Computed values

Q: What does r2SCAN+rVV10 give for Pt2Se3 (space group Cmcm)?
A: The average DOS within approximately ±0.2 eV of the Fermi level is 0.255 states/eV per atom.

Q: What does DFT (r2SCAN) give for rhombohedral Ag$_3$TiF$_7$ (space group R3m, No. 160) (remark: doubtful)?
A: The directionally averaged hole effective mass (harmonic mean) is 3.655 m_0.